Simulation summary

Formula, Symmetry, Method, Crystallographic density D_x [g cm⁻³], ⟨d_NN⟩ [Å]
ordered AlP0.25As0.75, "Amm2, no. 38", PBE, 3.305, 2.436